Calculated properties

Within HSE06+D3, ordered BiAlTe₁.₅S₁.₅ (space group Pm) is found to have a mean distance between the Al site and its first-shell neighbors of 2.592 Å.
Al₆N₂P₃As (space group Cm) was studied in r²SCAN, where its mean distance between the Al site and its first-shell neighbors equals 2.099 Å.
Within r²SCAN, Al₄NP₂As (space group P3m1) (at 7.5 GPa) (remark: doubtful: the result may have an error that comes from the set-up or the analysis) is found to have a mean distance between the Al site and its first-shell neighbors of 2.221 Å.
Al₆NP₃As₂ (space group Pm) was studied in r²SCAN, where its mean distance between the Al site and its first-shell neighbors equals 2.300 Å.
Al₂O₃ (space group C2/m) was studied in r²SCAN, where its mean distance between the Al site and its first-shell neighbors equals 1.996 Å.
Within r²SCAN, Al₇Mn₂ (space group C2/m) is found to have a mean distance between the Al site and its first-shell neighbors of 2.797 Å.